crystal	space group	system	theory	remark	result
V₂Zn₅Fe	C222, No. 21	-	r2SCAN	doubtful: two programs disagree under PBEsol	N(E) within ~0.2 eV of E_F 0.604 states/eV per atom; largest local spin magnetic moment μ_spin 1.450 μ_B
CaPdH₆	R3̄m, No. 166	-	HSE06	-	lowest zone-center optical phonon frequency (negative if imaginary) 100.4 cm⁻¹
Mg₂Hg₂Te₃Se	Cm, No. 8	-	HSE06	-	V/N 33 Å^3/atom
K2ThBr6	P-31m	+1% uniaxial strain along [11-20]	r2SCAN+rVV10+SOC	-	strain-induced change in total energy 0.155 meV per atom; longitudinal stress in uniaxial tension (+) or compression (−) 0.130 GPa
HfV2MoO6	R3	-	PBEsol	doubtful	formation enthalpy -2.3 eV atom⁻¹
HfZr2Cu	P4/mmm	-	r2SCAN+SOC	-	N(E) within ~0.2 eV of E_F 0.739 states/eV per atom; mean magnitude of the group velocity on the Fermi surface 2.784 10⁵ m/s
CsPb2F5	I4/mmm	+0.8% uniaxial strain along [100]	LDA (VWN)	-	theoretical electronic band gap 3.5 eV
Ti₂Bi	I4/mmm, No. 139	-	HSE06	-	lowest zone-center optical phonon frequency (negative if imaginary) 70.83 cm⁻¹
RuPt	Pm3̄m, No. 221	-	PBEsol	-	N(E) within ~0.2 eV of E_F 1.429 states/eV per atom; mean magnitude of the group velocity on the Fermi surface 3.974 10⁵ m/s
HfZr2SiC4	P3m1	-0.75% biaxial strain in the (11-20) plane	PBEsol	doubtful	static k value 22
Cd₂Zn₂SeTe₃	P3m1, No. 156	-	PBEsol	without LO-TO splitting	maximum zone-center phonon frequency (no LO-TO splitting) 214 cm⁻¹
ordered Mg₀.₅Zn₀.₅Se	P4̄m2, No. 115	3 + 3 superlattice	PET-OMAD-S (machine-learned potential)	-	V/N 24 Å^3/atom
HfTaV2C4	Cmmm	-	PBEsol	-	Θ_D (elastic) 684.1 K
Ag₂HgBr₂I₂	P1, No. 1	+1.5% biaxial strain in the (010) plane, other dimensions held	PBEsol	doubtful	static k value 9
ordered Sn₀.₂₅Si₀.₇₅	P3̄m1, No. 164	-	PET-OMAD-S (machine-learned potential)	-	isotropic average of the lattice thermal conductivity tensor at 300 K 30.93 W/mK; κ_L perpendicular to c at 300 K 36.09 W/mK; c-axis κ_lat at 300 K 20.62 W/mK; directionally averaged lattice thermal conductivity at 300 K without isotope scattering 33.71 W/mK
MnPt₇	Fm3̄m, No. 225	-	MACE-MPA-0 (machine-learned potential)	not the ground state	formation enthalpy -0.2 eV atom⁻¹